Simulation summary

## ScLuO3 in R-3c, no. 167
PBE results
formation energy: -3.38 eV per atom

## Ga2SeS in P-6m2
r2SCAN results
remark: doubtful: it includes the strain energy of another functional's geometry
formation energy: -0.73 eV per atom

## Ti2NF2I in Pmmm, no. 47
PBEsol results
formation energy: -2.09 eV per atom

## ordered Cd0.5Zn0.5S in R-3m, no. 166
PBE results
formation energy: -0.48 eV per atom